Calculated properties

Within r2SCAN+rVV10, Rb₂(SH)Br (P2₁/m) is found to have a mean Rb Bader volume of 29.6 Å³, a mean H Bader volume of 8.0 Å³, a mean S Bader volume of 40.0 Å³ and a mean Br Bader volume of 48.2 Å³. Ca₂Rh₅B₄ (Fmmm) was studied in DFT-r2SCAN, where its mean Ca Bader volume equals 12.8 Å³, its mean Rh Bader volume equals 17.5 Å³ and its mean B Bader volume equals 9.1 Å³. Within DFT-r2SCAN, LaCu₂InGe (P4/nmm) is found to have a mean La Bader volume of 22.2 Å³, a mean Cu Bader volume of 16.2 Å³, a mean In Bader volume of 22.6 Å³ and a mean Ge Bader volume of 20.5 Å³. Within DFT-r2SCAN, Ca₂Ir₄ZnSi₃ (P-4m2) is found to have a mean Ca Bader volume of 12.5 Å³, a mean Ir Bader volume of 24.5 Å³, a mean Zn Bader volume of 12.3 Å³ and a mean Si Bader volume of 11.2 Å³. FeCoB (Pnma) was studied in DFT-r2SCAN, where its mean Fe Bader volume equals 9.3 Å³, its mean Co Bader volume equals 9.7 Å³ and its mean B Bader volume equals 8.2 Å³. Nb₂NiPd (P4/mmm) was studied in DFT-r2SCAN, where its mean Nb Bader volume equals 14.3 Å³, its mean Ni Bader volume equals 13.9 Å³ and its mean Pd Bader volume equals 17.9 Å³. magnesium pyrosulfate (MgS₂O₇) (P-1) was studied in DFT-r2SCAN, where its mean Mg Bader volume equals 4.6 Å³, its mean S Bader volume equals 3.6 Å³ and its mean O Bader volume equals 16.2 Å³. Within DFT-r2SCAN, Ca₂Ir₂Zn₃Ga (Cm) is found to have a mean Ca Bader volume of 13.9 Å³, a mean Ir Bader volume of 26.3 Å³, a mean Zn Bader volume of 17.8 Å³ and a mean Ga Bader volume of 18.1 Å³. Pd₅SnAs (P4/mmm) was studied in DFT-r2SCAN, where its mean Pd Bader volume equals 16.7 Å³, its mean Sn Bader volume equals 16.0 Å³ and its mean As Bader volume equals 14.4 Å³. Y₆FeBr₁₀ (P-1) was studied in r2SCAN+rVV10, where its mean Y Bader volume equals 16.5 Å³, its mean Fe Bader volume equals 30.7 Å³ and its mean Br Bader volume equals 37.9 Å³. La2Cu2Ga3 (C2/m) was studied in DFT-r2SCAN, where its mean La Bader volume equals 23.0 Å³, its mean Cu Bader volume equals 18.2 Å³ and its mean Ga Bader volume equals 20.0 Å³. Within DFT-r2SCAN, La4Si2Sb (I-42d) is found to have a mean La Bader volume of 25.1 Å³, a mean Si Bader volume of 35.8 Å³ and a mean Sb Bader volume of 40.9 Å³. YSc₃Cu₂ (Pmc2₁) was studied in DFT-r2SCAN, where its mean Y Bader volume equals 19.1 Å³, its mean Sc Bader volume equals 15.4 Å³ and its mean Cu Bader volume equals 31.6 Å³. CaSnSe₃ (R-3) was studied in r2SCAN+rVV10, where its mean Ca Bader volume equals 14.2 Å³, its mean Sn Bader volume equals 17.1 Å³ and its mean Se Bader volume equals 35.2 Å³. Zr₂Pd₉Ag (P4/mmm) was studied in DFT-r2SCAN, where its mean Zr Bader volume equals 12.3 Å³, its mean Pd Bader volume equals 16.7 Å³ and its mean Ag Bader volume equals 15.7 Å³. Sr₃EuIrO₆ (R-3c) was studied in DFT-r2SCAN, where its mean Sr Bader volume equals 16.3 Å³, its mean Eu Bader volume equals 16.2 Å³, its mean Ir Bader volume equals 12.6 Å³ and its mean O Bader volume equals 13.7 Å³. MgRhCu₄ (F-43m) was studied in DFT-r2SCAN, where its mean Mg Bader volume equals 5.5 Å³, its mean Rh Bader volume equals 20.0 Å³ and its mean Cu Bader volume equals 12.9 Å³. Within DFT-r2SCAN, Ca₂Co₁₂Si₇ (P-6) is found to have a mean Ca Bader volume of 11.6 Å³, a mean Co Bader volume of 12.5 Å³ and a mean Si Bader volume of 12.4 Å³. W6Mo5Mn (P-1) was studied in DFT-r2SCAN, where its mean W Bader volume equals 16.6 Å³, its mean Mo Bader volume equals 15.2 Å³ and its mean Mn Bader volume equals 11.7 Å³. La₅C₂Br₉ (Pnma) was studied in r2SCAN+rVV10, where its mean La Bader volume equals 22.3 Å³, its mean C Bader volume equals 14.9 Å³ and its mean Br Bader volume equals 35.5 Å³. Within DFT-r2SCAN, LuRhZn₄ (F-43m) is found to have a mean Lu Bader volume of 13.8 Å³, a mean Rh Bader volume of 20.9 Å³ and a mean Zn Bader volume of 13.7 Å³. Within DFT-r2SCAN, BaSrTi₂OSe₂F₂ (I4mm) is found to have a mean Ba Bader volume of 23.9 Å³, a mean Sr Bader volume of 17.4 Å³, a mean Ti Bader volume of 11.0 Å³, a mean O Bader volume of 13.2 Å³, a mean Se Bader volume of 31.0 Å³ and a mean F Bader volume of 14.4 Å³. Within DFT-r2SCAN, Y₂Ga₃Al₃(BO₃)₈ (P1) is found to have a mean Y Bader volume of 12.5 Å³, a mean Ga Bader volume of 6.8 Å³, a mean Al Bader volume of 3.2 Å³, a mean B Bader volume of 1.4 Å³ and a mean O Bader volume of 12.7 Å³. Within r2SCAN+rVV10, Ba₄InO₂ (Ima2) is found to have a mean Ba Bader volume of 30.1 Å³, a mean In Bader volume of 65.9 Å³ and a mean O Bader volume of 16.3 Å³. Within DFT-r2SCAN, Sc₂Mg₂AuHgZn₂ (P-4m2) is found to have a mean Sc Bader volume of 11.7 Å³, a mean Mg Bader volume of 6.1 Å³, a mean Au Bader volume of 32.6 Å³, a mean Hg Bader volume of 32.5 Å³ and a mean Zn Bader volume of 23.3 Å³. Y5Sc4Ga4 (I4/m) was studied in DFT-r2SCAN, where its mean Y Bader volume equals 20.6 Å³, its mean Sc Bader volume equals 15.9 Å³ and its mean Ga Bader volume equals 37.6 Å³. Within r2SCAN+rVV10, La₄GeTe₃ (Cmmm) is found to have a mean La Bader volume of 24.6 Å³, a mean Ge Bader volume of 38.1 Å³ and a mean Te Bader volume of 42.9 Å³. YNiGaGe₂ (Cmmm) was studied in DFT-r2SCAN, where its mean Y Bader volume equals 15.5 Å³, its mean Ni Bader volume equals 15.2 Å³, its mean Ga Bader volume equals 17.0 Å³ and its mean Ge Bader volume equals 21.1 Å³. Within r2SCAN+rVV10, Y₂MgSe₄ spinel is found to have a mean Y Bader volume of 15.0 Å³, a mean Mg Bader volume of 7.2 Å³ and a mean Se Bader volume of 39.3 Å³. Within DFT-r2SCAN, shimazakiite-4O (calcium pyroborate) is found to have a mean Ca Bader volume of 12.0 Å³, a mean B Bader volume of 1.6 Å³ and a mean O Bader volume of 16.2 Å³. In₃TiCl₆ (P2₁/c) was studied in r2SCAN+U+rVV10, where its mean In Bader volume equals 29.0 Å³, its mean Ti Bader volume equals 9.6 Å³ and its mean Cl Bader volume equals 29.2 Å³. inverse spinel nickel aluminate (P4₁22) was studied in r2SCAN+U, where its mean Ni Bader volume equals 8.2 Å³, its mean Al Bader volume equals 3.4 Å³ and its mean O Bader volume equals 12.5 Å³.